First-principles data

monoclinic TcCoO₅ (C2/c) was studied in HSE06 hybrid DFT, where its computed band gap equals 2.6 eV.